According to DFT (PBEsol), ordered PbS0.5Te0.5 (#122) (remark: without LO-TO splitting) has a maximum zone-center phonon frequency (no LO-TO splitting) of 185 cm-1.

According to HSE06 hybrid DFT, ordered In0.25Al0.75P0.25Sb0.75 (#160) (under uniaxial strain of -2% in the [11-20] direction) (remark: without LO-TO splitting) has a maximum zone-center phonon frequency (no LO-TO splitting) of 428 cm-1.